First-principles data

Compound; Symmetry; Case; Functional; Remark; Result; lab value
BaNbAs (barium niobium arsenide); P4/nmm; Baᵢ⁰ defect, 48-atom simulation cell; BEEF-vdW; -; N(E) within ~0.4 eV of EF 0.519 states/eV per atom; -
Li-Ba-Bi compound LiBaBi; P4/nmm; (100) slab, d_slab = 7.5 Å; GGA-PBEsol; -; "mean NN distance 2.967 Å; film thickness (nucleus to nucleus) 7.034 Å; shortest interatomic distance d_min 2.695 Å"; -
MnNi₆Sb (manganese nickel antimonide); P-6m2; -; HSE06; not the ground state; "N(E) within ~0.4 eV of EF 0.343 states/eV per atom; DOS spin polarization near EF -25.46 %; largest local spin magnetic moment μ_spin 4.065 μB"; -
Rh-Co-Ni-Al compound RhCo₂NiAl₄; R-3m; Pb_Al defect (8-fold site), 6.25% Pb doping; r²SCAN; -; "unit cell dimension a 4.131 Å; lattice parameter c 20.26 Å; avg. dopant–NN distance (8 neighbors) 2.611 Å; atomic volume change ΔΩ/Ω0 3.098 %"; -
ScVO₃ (scandium vanadium oxide); Pnma; Fᵢ⁰ defect, 40-atom supercell, elemental reference states; r²SCAN; -; energy of formation -1.6 eV; -
Au-Ag-Cu compound AuAgCu₂; Pmmm; (110) slab, d_slab = 6.6 Å; r²SCAN; -; calculated bandgap 0.0 eV; -
Au-Cu-Sn compound AuCu₂Sn₃; P-3m1; Oᵢ⁰ defect, 36-atom supercell, elemental reference states; r²SCAN+D3(BJ)-ATM; -; energy of formation -0.7 eV; -
AgCdPS₄; C2; -; r²SCAN; -; calculated bandgap 2.4 eV; -
PbCd₃S₄ (lead cadmium sulfide); Cm; (010) slab, d_slab = 6.3 Å; LDA; -; ionization energy 5.3 eV; -
Nb₄N₅ (niobium nitride); I4/m; (110) slab, d_slab = 4.8 Å; GGA-PBEsol; -; E_vac − EF 3.6 eV; -
Cu-Al compound Cu₁₁Al; P-62m; -; r²SCAN; -; average volume per atom 12 Å3/atom; -
ZnTe (zinc telluride); P6₄22; Sn_Te defect, 1-in-12 replacement; HSE12; doubtful; "calculated maximum bandgap in the neighbourhood of the Fermi energy 0.782 eV; calculated E_gap (HOMO-LUMO) 0.000 eV; total spin magnetic moment of the cell 0.500 μB; largest local spin magnetic moment μ_spin 0.094 μB"; "undoped ZnTe (phase not stated): band gap 2.26 eV (300 K, direct; zincblende and wurtzite not distinguished)"